r2SCAN meta-GGA run on lutetium(III) hydride (P-3c1) finished: shear modulus G = 65.3 GPa, elastic modulus = 158 GPa, Poisson's coefficient ν = 0.21, ρ_calc = 8.61 g/cm³, K = 89.3 GPa, universal elastic anisotropy (A_U) = 0.39 [experiment: density = 8.36 g/cm³ (hexagonal), bulk modulus = 90 GPa (hexagonal (hcp metal sublattice), pressure derivative fixed at 4, equation of state fit)]
r2SCAN meta-GGA run on RbKRuF6 (P312) finished: average QTAIM charge of Rb = 0.94 e, average QTAIM charge of K = 0.91 e, average QTAIM charge of Ru = 2.20 e, average QTAIM charge of F = -0.68 e
r2SCAN meta-GGA run on Ru2MoGe (P4/mmm) finished: absorption cross section per unit volume of a small sphere in water from 400 to 700 nm = 8.9 μm²/μm³, absorption cross section per unit volume of a small sphere in water from 700 to 1350 nm = 3.7 μm²/μm³
r2SCAN meta-GGA run on 4H-barium rhodate (P6_3/mmc) finished: site-resolved magnetic moment (Rh) = 0.53 μ_B
r2SCAN meta-GGA run on La3Rh3Ga (Cmcm) finished: bulk modulus K = 88 GPa
r2SCAN meta-GGA run on D024 TiNi3 finished: ρλ figure of merit along the worst transport axis = 61.9 ×10⁻¹⁶ Ω m²
r2SCAN meta-GGA run on MgZr5Ni6 (Immm) finished: n(Zr 4d) per atom summed over filled states = 3.2, normalized first moment of the occupied Zr 4d projected density of states about E_F = -2.55 eV, n(Ni 3d) per atom summed over filled states = 8.8, normalized first moment of the occupied Ni 3d projected density of states about E_F = -2.23 eV
r2SCAN meta-GGA run on RbCoZnH6 (P312) finished: electron effective mass in the ab plane = 1.4 m₀, m_e* along c = 2.6 m₀